DFT results

Within RPBE on rescaled r²SCAN geometries, brittle cleavage along a (001) sheet of O solutes occupying Si lattice sites in Mo1 Si2 (#139) (C11b structure, 2.44 O per nm² or 1 per 4 primitive cells of the plane, charge-neutral cell, cleaved between atomic planes 1.33 Å apart, Si-terminated on both sides) (remark: not checked against measurements) is found to have a change in work of separation per O solute atom vs. the undoped crystal, without surface relaxation of -2.09 eV, a maximum traction under rigid separation (estimated at the r2SCAN peak-traction opening) of 27.1 GPa and a relative change in cohesive strength vs. the pure crystal (estimated at the r2SCAN peak-stress separation) of -16.0 %.